Calculated properties

Compound  System  Theory  Remark  Result
film of monoclinic molybdenum ditelluride (001) on trigonal beryllium fluoride (10-11)  -  r²SCAN+rVV10  -  minimum distance across the interface d_min 3.09 Å; interface dipole barrier -0.58 eV
film of cubic TiRe(111) on tetragonal silver orthosilicate (101)  -  r²SCAN+rVV10  -  minimum distance across the interface d_min 1.91 Å; interface dipole barrier -1.21 eV
vanadium phosphide on a gallium nitride (000-1) substrate  -  r²SCAN with HSE06 band edges  this method failed its lab check  n-type Schottky barrier height 0.42 eV; p-type Schottky barrier height 2.74 eV
PbSn0.25Ti0.75O3/potassium tantalate heterostructure, coherently strained to (001)-oriented SrTiO3  -  a dielectric-dependent hybrid + SOC  this method failed a lab check: barrier for electrons  conduction band discontinuity ΔE_c (positive if higher in the second layer) 0.140 eV
film of cubic LaRh2(111) on hexagonal neodymium(0001)  -  r²SCAN+rVV10  -  ideal work of separation (W_sep) 2.79 J/m^2; minimum distance across the interface d_min 2.56 Å; Φ(film) − Φ(substrate) -0.37 eV
Cl as an interstitial at the interface of WSi2(110) on Si(111)  1.95×10¹⁴ per cm²  DFT-HSE06  another sort of site lies lower; the contact is strongly strained; a lone dopant may differ; an idealized interface; the same calculation in r2SCAN failed its lab check  transfer energy from bulk Si to bulk WSi2 7.28 eV
copper on a zinc telluride (001) substrate  -  DFT-r2SCAN  -  interfacial energy 1.06 J/m^2
P63mc BeO(10-10) on P4/nmm BiOF(001)  -  r²SCAN+rVV10  -  ideal work of separation (W_sep) 0.84 J/m^2; minimum distance across the interface d_min 1.62 Å; interface dipole barrier 1.29 eV
Ca(111) on YVO4(100) (zircon structure)  -  r²SCAN+rVV10  this method failed its lab check  separation work 1.75 J/m^2; work of adhesion (limited to the metal's work of cohesion) 1.12 J/m^2; wetting angle θ 0 deg
AlAs0.6875Sb0.3125/In0.1875Al0.8125As heterostructure, coherently strained to (001)-oriented GaAs  -  HSE06 + SOC  -  conduction band discontinuity ΔE_c (positive if higher in the second layer) 0.099 eV; valence band discontinuity ΔE_v (positive if higher in the first layer) 0.459 eV; calculated energy gap of the first layer 1.289 eV; calculated energy gap of the second layer 1.848 eV
a-Al2O3/indium antimonide (001) gate stack  -  r²SCAN with dielectric-dependent hybrid r²SCAN band edges  a learned potential made the glass; this method failed its lab check  ΔE_v (barrier for holes) 3.75 eV; internal photoemission threshold 3.61 eV
aluminum(111)/Ti-ended pentatitanium trisilicide (0001) interface  -  r²SCAN+rVV10  -  equilibrium interface separation d_eq 1.30 Å